{"formula": "TiO2 in the anatase structure with Ti-site substitution of 4 Ge per 8 f.u.", "case": "single SQS, zero stress, space group P2221", "xc": "DD-PBE0 on r²SCAN+rVV10 geometries", "remark": "not checked against measurements", "calculated band gap [eV]": 4.0}
{"formula": "amorphous Ga2O3", "case": "Ga atom (bonded to 5 O at 1.88 to 2.06 Å), defect-free, quenched sample 4", "xc": "r²SCAN with semicore states", "remark": "such values missed their lab check; a learned potential made the glass", "quadrupole coupling C_Q of ⁷¹Ga [MHz]": 18.9}
{"formula": "silicon vacancy defect on the (001)-oriented surface of MnP-type RhSi terminated by Si atoms", "case": "without reconstruction, thermodynamically most stable termination", "xc": "RPBE", "remark": "the same calculation in r2SCAN missed its lab check on pure metals' adatoms; this ideal face wouldn't be stable in equilibrium", "migration barrier (along [010]) [eV]": 0.88}
{"formula": "an isolated pair of neutral Li and W atoms", "case": "lowest electronic state found, relative to the separate atoms", "xc": "scalar-relativistic PBE0", "remark": "not checked against measurements", "interaction energy (0.4 Å apart) [eV]": 696.7, "interaction energy (0.45 Å apart) [eV]": 499.9, "interaction energy (0.5 Å apart) [eV]": 365.4, "interaction energy (0.6 Å apart) [eV]": 206.0}
{"formula": "Cu2O", "sg": "Pn-3m", "case": "Cl on O's site next to interstitial H, in its lowest form at each charge", "xc": "HSEsol", "remark": "the supercell may bias an open shell's anisotropy; not checked against measurements", "slope of the formation energy with tensile biaxial strain in the (001) plane (charge +1, Fermi level at the valence band top, minimum over orientations) [meV/%]": -31, "slope of the formation energy with tensile biaxial strain in the (001) plane (charge +1, Fermi level at the valence band top, maximum over orientations) [meV/%]": 7, "slope of the formation energy with tensile strain under uniaxial stress along [110] (charge +1, Fermi level at the valence band top, minimum over orientations) [meV/%]": -36, "slope of the formation energy with tensile strain under uniaxial stress along [110] (charge +1, Fermi level at the valence band top, maximum over orientations) [meV/%]": 19}
{"formula": "anatase TiO2 supercell of 8 formula units with 1 Ti replaced by Be and 1 O vacancy", "case": "most favorable arrangement found, P1 symmetry, no external stress", "xc": "r²SCAN+rVV10", "remark": "not checked against measurements", "mean bond length of Ti [Å]": 1.916, "shortest bond of Ti [Å]": 1.709, "effective coordination number of Ti": 5.3, "largest displacement of Ti from its ideal site [Å]": 0.42, "mean bond length of Be [Å]": 1.640, "shortest bond of Be [Å]": 1.606}
{"formula": "a-InGaZnO4 (low density, 5.24 g/cc)", "case": "In atom (with a share of the trapped electrons; neighbours O at 2.10, 2.12 and 2.15 Å; nearest metal Ga at 2.60 Å; 4.62 Å from the defect) at interstitial H (charge -1; as a hydroxyl; nearest metals Ga at 2.5 Å, In at 2.6 Å, In at 2.8 Å, In at 2.8 Å and In at 3.1 Å)", "xc": "r²SCAN", "remark": "such values missed their lab check, which had only other elements; a learned potential made the glass; metals trap two of the electrons, and in HSE06 such forms are almost never as stable as charge +1", "quadrupole coupling C_Q of ¹¹⁵In [MHz]": -329, "field-gradient asymmetry η": 0.82}
{"formula": "gas-phase dissociation YCl3(OMe2)⁺ → YCl3 + Me2O⁺", "xc": "ωB97M-V//ωB97X-D3(BJ)", "remark": "not checked against measurements", "dissociation energy at 0 K [eV]": 1.34}
{"formula": "periodic bulk crystal of YF3", "sg": "Pnma", "case": "etch reaction YF3(s) + 3 CH4(g) → Y(CH3)3(g) + 3 HF(g)", "xc": "RPBE//r²SCAN+rVV10", "remark": "only r2SCAN+rVV10 has a lab check's verdict", "overall reaction energy per atom removed [eV]": 10.68}
{"formula": "anatase (TiO2)", "case": "Se_O defect, growth conditions chosen to minimise the dopant's formation energy, chemical potentials of -0.94 eV (Se) and -3.99 eV (O) referenced to the elements", "xc": "r²SCAN with HSE06 band edges", "remark": "an unsure finite-size correction; not checked against measurements", "formation energy with Fermi level at valence band top (charge +6) [eV]": -11.47}
{"formula": "reaction 12 NiSi2(s) + Ni(Me-amd)2(g) → Si3N4(s) + 13 NiSi(s) + 8 SiC(s) + 9 H2(g)", "case": "Me-amd: N,N'-dimethylacetamidinate", "xc": "rev-vdW-DF2", "remark": "this method missed its lab check, putting depositions too far uphill", "electronic reaction energy [eV]": -12.67, "reaction free energy with each gas at 1 bar (200 °C) [eV]": -17.75, "reaction free energy with each gas at 1 bar (300 °C) [eV]": -18.40, "reaction free energy with each gas at 1 bar (400 °C) [eV]": -19.08}
{"formula": "gas-phase ligand exchange Nb((CH3)3CN)(N(CH3)2)3 + SiH2Cl2 → Nb((CH3)3CN)(N(CH3)2)2Cl + SiH2ClN(CH3)2", "xc": "transition-state theory with Eckart tunneling on PW6B95-D3(BJ)//ωB97X-D3(BJ)", "remark": "not checked against measurements; overstated, as the saddle lies below the reactants", "log10 of the rate constant in cm³ molecule⁻¹ s⁻¹ (100 °C, high-pressure limit)": -15.8, "log10 of the rate constant in cm³ molecule⁻¹ s⁻¹ (200 °C, high-pressure limit)": -15.9, "log10 of the rate constant in cm³ molecule⁻¹ s⁻¹ (300 °C, high-pressure limit)": -15.9, "log10 of the rate constant in cm³ molecule⁻¹ s⁻¹ (400 °C, high-pressure limit)": -15.9}
{"formula": "non-crystalline In2O3", "case": "O atom (bonded to 4 In; 2.90 Å from the defect) at an O vacancy (charge +2; the missing O was bonded to 3 In; nearest metals In at 2.4 Å, In at 2.6 Å, In at 2.8 Å, In at 3.8 Å and In at 3.9 Å)", "xc": "r²SCAN", "remark": "such values missed their lab check; a learned potential made the glass; the sign means little, as η is near 1", "quadrupole coupling C_Q of ¹⁷O [MHz]": 3.12, "field-gradient asymmetry η": 0.93}
{"formula": "NiAl", "sg": "Pm-3m", "case": "Ga on Ni's site", "xc": "PBEsol on r²SCAN geometries", "remark": "not checked against measurements", "solution energy (against bulk Ga and bulk Ni) [eV]": 1.76}
{"formula": "gas-phase insertion TS for TiI4 + SiF2 → Ti(SiF2I)I3", "case": "singlet pathway", "xc": "ωB97X-D3(BJ)", "magnitude of the imaginary frequency [cm-1]": 34, "total Hirshfeld charge on the first reactant's atoms [e]": 0.13}
{"formula": "the reaction CH2CH(CH2)O* → CH2CHCH2* + O* on Ir(111)", "xc": "RPBE//rev-vdW-DF2", "remark": "not checked against measurements", "reaction energy (each species adsorbed separately) [eV]": -0.33}